Computed values

- VRh2Be (Fm-3m): DFT-PBEsol density 9.15 g/cm³, energy above competing phases 78 meV/atom, states at Fermi level 1.06 per eV per atom
- TaCO4 (P2_1/c): DFT-r2SCAN density 5.47 g/cm³, energy above competing phases 58 meV/atom, cohesive energy 6.74 eV/atom